Formula & Space group & Theory & V/N [Å³/atom] \\
\hline
Cd2STe & I-42d & PET-OMat-S+D3(BJ) (machine-learned potential) & 30 \\